First-principles data

α-quartz SiO2 (P3221), F hopping between interstitial positions, path: the lowest for long-range travel along one line, charge -1 by HSE06 (remark: a rival form or path lies close; not checked against measurements) => lowest principal value of the elastic dipole difference, saddle point minus orientation-averaged ground state (positive = expansive) -6.1 eV, ΔP_2 (ΔP_1 ≤ ΔP_2 ≤ ΔP_3), principal values of the saddle-point elastic dipole minus the orientation-averaged ground-state dipole, positive = expansive -4.7 eV, ΔP_max, largest principal elastic dipole of the transition state after subtracting the orientation-averaged ground-state dipole (positive for dilatation of the crystal) 5.1 eV
monoclinic HfO2, In hopping between interstitial positions, path: the lowest for long-range travel within one plane, charge +3 by r2SCAN (remark: a rival form or path lies close; not checked against measurements) => lowest principal value of the elastic dipole difference, saddle point minus orientation-averaged ground state (positive = expansive) 3.1 eV, ΔP_2 (ΔP_1 ≤ ΔP_2 ≤ ΔP_3), principal values of the saddle-point elastic dipole minus the orientation-averaged ground-state dipole, positive = expansive 11.2 eV, ΔP_max, largest principal elastic dipole of the transition state after subtracting the orientation-averaged ground-state dipole (positive for dilatation of the crystal) 20.6 eV
argutite (GeO2), Mn hopping between interstitial positions, path: the lowest for long-range travel along one line, charge +3 by HSE06 (remark: the supercell may bias an open shell's anisotropy; not checked against measurements) => lowest principal value of the elastic dipole difference, saddle point minus orientation-averaged ground state (positive = expansive) -1.8 eV, ΔP_2 (ΔP_1 ≤ ΔP_2 ≤ ΔP_3), principal values of the saddle-point elastic dipole minus the orientation-averaged ground-state dipole, positive = expansive 2.7 eV, ΔP_max, largest principal elastic dipole of the transition state after subtracting the orientation-averaged ground-state dipole (positive for dilatation of the crystal) 2.7 eV
BN (F-43m), Ru hopping between interstitial positions, path: the lowest for long-range travel, charge +2 by r2SCAN (remark: not checked against measurements) => lowest principal value of the elastic dipole difference, saddle point minus orientation-averaged ground state (positive = expansive) -13.5 eV, ΔP_2 (ΔP_1 ≤ ΔP_2 ≤ ΔP_3), principal values of the saddle-point elastic dipole minus the orientation-averaged ground-state dipole, positive = expansive -4.2 eV, ΔP_max, largest principal elastic dipole of the transition state after subtracting the orientation-averaged ground-state dipole (positive for dilatation of the crystal) 6.1 eV
cubic GaAs, B–vacancy pair moving on the Ga sublattice, path: the lowest for long-range travel, charge -3 by PBEsol (remark: the same calculation in r2SCAN missed its lab check) => lowest principal value of the elastic dipole difference, saddle point minus orientation-averaged ground state (positive = expansive) 1.7 eV, ΔP_2 (ΔP_1 ≤ ΔP_2 ≤ ΔP_3), principal values of the saddle-point elastic dipole minus the orientation-averaged ground-state dipole, positive = expansive 2.3 eV, ΔP_max, largest principal elastic dipole of the transition state after subtracting the orientation-averaged ground-state dipole (positive for dilatation of the crystal) 9.1 eV
cubic diamond (C), F hopping between interstitial positions, path: the lowest for long-range travel, charge -1 by DD-r2SCAN (remark: depends on the cell's size; a rival form or path lies close; the same calculation in r2SCAN missed its lab check) => lowest principal value of the elastic dipole difference, saddle point minus orientation-averaged ground state (positive = expansive) -27.8 eV, ΔP_2 (ΔP_1 ≤ ΔP_2 ≤ ΔP_3), principal values of the saddle-point elastic dipole minus the orientation-averaged ground-state dipole, positive = expansive 10.1 eV, ΔP_max, largest principal elastic dipole of the transition state after subtracting the orientation-averaged ground-state dipole (positive for dilatation of the crystal) 11.0 eV
alpha-Al2O3 (R-3c), Ge hopping between interstitial positions, path: the lowest for long-range travel, charge +4 by PBEsol (remark: a rival form or path lies close; not checked against measurements) => lowest principal value of the elastic dipole difference, saddle point minus orientation-averaged ground state (positive = expansive) 2.0 eV, ΔP_2 (ΔP_1 ≤ ΔP_2 ≤ ΔP_3), principal values of the saddle-point elastic dipole minus the orientation-averaged ground-state dipole, positive = expansive 8.0 eV, ΔP_max, largest principal elastic dipole of the transition state after subtracting the orientation-averaged ground-state dipole (positive for dilatation of the crystal) 21.5 eV
hexagonal La2O3, Ag hopping between interstitial positions, path: the lowest for long-range travel within one plane, charge +1 by HSE06 (remark: not checked against measurements) => lowest principal value of the elastic dipole difference, saddle point minus orientation-averaged ground state (positive = expansive) 4.4 eV, ΔP_2 (ΔP_1 ≤ ΔP_2 ≤ ΔP_3), principal values of the saddle-point elastic dipole minus the orientation-averaged ground-state dipole, positive = expansive 4.5 eV, ΔP_max, largest principal elastic dipole of the transition state after subtracting the orientation-averaged ground-state dipole (positive for dilatation of the crystal) 18.8 eV
fcc Cu, Zr–vacancy pair moving on the Cu sublattice, path: the lowest for long-range travel by PBEsol (remark: this method missed its lab check) => lowest principal value of the elastic dipole difference, saddle point minus orientation-averaged ground state (positive = expansive) -1.8 eV, ΔP_2 (ΔP_1 ≤ ΔP_2 ≤ ΔP_3), principal values of the saddle-point elastic dipole minus the orientation-averaged ground-state dipole, positive = expansive 2.4 eV, ΔP_max, largest principal elastic dipole of the transition state after subtracting the orientation-averaged ground-state dipole (positive for dilatation of the crystal) 7.0 eV
W (Im-3m), He migration by the interstitial mechanism, path: the lowest for long-range travel by RPBE (remark: the same calculation in PBEsol missed its lab check) => lowest principal value of the elastic dipole difference, saddle point minus orientation-averaged ground state (positive = expansive) -1.3 eV, ΔP_2 (ΔP_1 ≤ ΔP_2 ≤ ΔP_3), principal values of the saddle-point elastic dipole minus the orientation-averaged ground-state dipole, positive = expansive 1.3 eV, ΔP_max, largest principal elastic dipole of the transition state after subtracting the orientation-averaged ground-state dipole (positive for dilatation of the crystal) 1.7 eV
β-Si3N4 (P63/m), As–vacancy pair moving on the N sublattice, path: the lowest for long-range travel along one line, charge +1 by PBEsol (remark: not checked against measurements) => lowest principal value of the elastic dipole difference, saddle point minus orientation-averaged ground state (positive = expansive) -6.8 eV, ΔP_2 (ΔP_1 ≤ ΔP_2 ≤ ΔP_3), principal values of the saddle-point elastic dipole minus the orientation-averaged ground-state dipole, positive = expansive 5.0 eV, ΔP_max, largest principal elastic dipole of the transition state after subtracting the orientation-averaged ground-state dipole (positive for dilatation of the crystal) 12.0 eV
ordered Hf0.5Zr0.5O2 (Pc), Li hopping between interstitial positions, an ordered alloy, path: the lowest for long-range travel along one line, charge +1 by HSE06 (remark: a rival form or path lies close; not checked against measurements) => lowest principal value of the elastic dipole difference, saddle point minus orientation-averaged ground state (positive = expansive) -5.9 eV, ΔP_2 (ΔP_1 ≤ ΔP_2 ≤ ΔP_3), principal values of the saddle-point elastic dipole minus the orientation-averaged ground-state dipole, positive = expansive 0.6 eV, ΔP_max, largest principal elastic dipole of the transition state after subtracting the orientation-averaged ground-state dipole (positive for dilatation of the crystal) 5.3 eV
rock-salt TiC (Fm-3m), O migration by the vacancy mechanism, path: the lowest for long-range travel, on C's site, paired with a vacancy of C by RPBE (remark: a rival form or path lies close; not checked against measurements) => lowest principal value of the elastic dipole difference, saddle point minus orientation-averaged ground state (positive = expansive) -3.7 eV, ΔP_2 (ΔP_1 ≤ ΔP_2 ≤ ΔP_3), principal values of the saddle-point elastic dipole minus the orientation-averaged ground-state dipole, positive = expansive 4.7 eV, ΔP_max, largest principal elastic dipole of the transition state after subtracting the orientation-averaged ground-state dipole (positive for dilatation of the crystal) 23.2 eV
C54 TiSi2, vanadium–vacancy pair moving on the Ti sublattice, path: the lowest for long-range travel along one line by RPBE (remark: a rival form or path lies close; not checked against measurements) => lowest principal value of the elastic dipole difference, saddle point minus orientation-averaged ground state (positive = expansive) 3.3 eV, ΔP_2 (ΔP_1 ≤ ΔP_2 ≤ ΔP_3), principal values of the saddle-point elastic dipole minus the orientation-averaged ground-state dipole, positive = expansive 9.1 eV, ΔP_max, largest principal elastic dipole of the transition state after subtracting the orientation-averaged ground-state dipole (positive for dilatation of the crystal) 16.6 eV
m-ZrO2, Sn hopping between interstitial positions, path: the lowest for long-range travel along one line, charge 0 by HSE06 (remark: a rival form or path lies close; not checked against measurements) => lowest principal value of the elastic dipole difference, saddle point minus orientation-averaged ground state (positive = expansive) 4.1 eV, ΔP_2 (ΔP_1 ≤ ΔP_2 ≤ ΔP_3), principal values of the saddle-point elastic dipole minus the orientation-averaged ground-state dipole, positive = expansive 11.8 eV, ΔP_max, largest principal elastic dipole of the transition state after subtracting the orientation-averaged ground-state dipole (positive for dilatation of the crystal) 21.4 eV
β-Ga2O3, B–vacancy pair moving on the Ga sublattice, path: the lowest for long-range travel along one line, charge -3 by PBEsol (remark: a rival form or path lies close; not checked against measurements) => lowest principal value of the elastic dipole difference, saddle point minus orientation-averaged ground state (positive = expansive) -6.0 eV, ΔP_2 (ΔP_1 ≤ ΔP_2 ≤ ΔP_3), principal values of the saddle-point elastic dipole minus the orientation-averaged ground-state dipole, positive = expansive 1.0 eV, ΔP_max, largest principal elastic dipole of the transition state after subtracting the orientation-averaged ground-state dipole (positive for dilatation of the crystal) 2.2 eV
cubic In2O3, Mg–vacancy pair moving on the In sublattice, path: the lowest for long-range travel, charge -4 by r2SCAN (remark: the pair may not be bound; a rival form or path lies close; not checked against measurements) => lowest principal value of the elastic dipole difference, saddle point minus orientation-averaged ground state (positive = expansive) -3.9 eV, ΔP_2 (ΔP_1 ≤ ΔP_2 ≤ ΔP_3), principal values of the saddle-point elastic dipole minus the orientation-averaged ground-state dipole, positive = expansive 0.2 eV, ΔP_max, largest principal elastic dipole of the transition state after subtracting the orientation-averaged ground-state dipole (positive for dilatation of the crystal) 12.5 eV
4H-SiC, Fe hopping between interstitial positions, path: the lowest for long-range travel within one plane, charge 0 by HSE06 (remark: a rival form or path lies close; the supercell may bias an open shell's anisotropy; not checked against measurements) => lowest principal value of the elastic dipole difference, saddle point minus orientation-averaged ground state (positive = expansive) -3.3 eV, ΔP_2 (ΔP_1 ≤ ΔP_2 ≤ ΔP_3), principal values of the saddle-point elastic dipole minus the orientation-averaged ground-state dipole, positive = expansive 7.3 eV, ΔP_max, largest principal elastic dipole of the transition state after subtracting the orientation-averaged ground-state dipole (positive for dilatation of the crystal) 18.5 eV
alpha-Ti, Cu–vacancy pair moving on the Ti sublattice, path: the lowest for long-range travel within one plane by PBEsol (remark: a rival form or path lies close; this method missed its lab check) => lowest principal value of the elastic dipole difference, saddle point minus orientation-averaged ground state (positive = expansive) -0.9 eV, ΔP_2 (ΔP_1 ≤ ΔP_2 ≤ ΔP_3), principal values of the saddle-point elastic dipole minus the orientation-averaged ground-state dipole, positive = expansive -0.5 eV, ΔP_max, largest principal elastic dipole of the transition state after subtracting the orientation-averaged ground-state dipole (positive for dilatation of the crystal) 6.4 eV
diamond-cubic Ge, vanadium hopping between interstitial positions, path: the lowest for long-range travel, charge +2 by PBEsol (remark: the same calculation in r2SCAN missed its lab check) => lowest principal value of the elastic dipole difference, saddle point minus orientation-averaged ground state (positive = expansive) 3.1 eV, ΔP_2 (ΔP_1 ≤ ΔP_2 ≤ ΔP_3), principal values of the saddle-point elastic dipole minus the orientation-averaged ground-state dipole, positive = expansive 3.1 eV, ΔP_max, largest principal elastic dipole of the transition state after subtracting the orientation-averaged ground-state dipole (positive for dilatation of the crystal) 7.6 eV
hcp Co, H hopping between interstitial positions, path: the lowest for long-range travel by PBEsol (remark: a rival form or path lies close; the same calculation in RPBE missed its lab check) => lowest principal value of the elastic dipole difference, saddle point minus orientation-averaged ground state (positive = expansive) -0.3 eV, ΔP_2 (ΔP_1 ≤ ΔP_2 ≤ ΔP_3), principal values of the saddle-point elastic dipole minus the orientation-averaged ground-state dipole, positive = expansive 2.3 eV, ΔP_max, largest principal elastic dipole of the transition state after subtracting the orientation-averaged ground-state dipole (positive for dilatation of the crystal) 3.1 eV
wurtzite GaN (P63mc), S–vacancy pair moving on the N sublattice, path: the lowest for long-range travel within one plane, charge +2 by HSE06 (remark: the pair may not be bound; a rival form or path lies close; not checked against measurements) => lowest principal value of the elastic dipole difference, saddle point minus orientation-averaged ground state (positive = expansive) -3.4 eV, ΔP_2 (ΔP_1 ≤ ΔP_2 ≤ ΔP_3), principal values of the saddle-point elastic dipole minus the orientation-averaged ground-state dipole, positive = expansive 0.4 eV, ΔP_max, largest principal elastic dipole of the transition state after subtracting the orientation-averaged ground-state dipole (positive for dilatation of the crystal) 13.6 eV
Mo (Im-3m), N migration by the interstitial mechanism, path: the lowest for long-range travel by RPBE (remark: the same calculation in PBEsol missed its lab check) => lowest principal value of the elastic dipole difference, saddle point minus orientation-averaged ground state (positive = expansive) -1.7 eV, ΔP_2 (ΔP_1 ≤ ΔP_2 ≤ ΔP_3), principal values of the saddle-point elastic dipole minus the orientation-averaged ground-state dipole, positive = expansive 4.7 eV, ΔP_max, largest principal elastic dipole of the transition state after subtracting the orientation-averaged ground-state dipole (positive for dilatation of the crystal) 4.7 eV
cassiterite (SnO2), Cu hopping between interstitial positions, path: the lowest for long-range travel along one line, charge +2 by PBEsol (remark: the supercell may bias an open shell's anisotropy; not checked against measurements) => lowest principal value of the elastic dipole difference, saddle point minus orientation-averaged ground state (positive = expansive) 0.1 eV, ΔP_2 (ΔP_1 ≤ ΔP_2 ≤ ΔP_3), principal values of the saddle-point elastic dipole minus the orientation-averaged ground-state dipole, positive = expansive 0.9 eV, ΔP_max, largest principal elastic dipole of the transition state after subtracting the orientation-averaged ground-state dipole (positive for dilatation of the crystal) 0.9 eV